First-principles data

Calculations on SiO2: α-quartz with 1 N and 3 O added, in charge state −1, structure b99c77 with PBEsol yield an energy relative to the starting structure of -1.42 eV.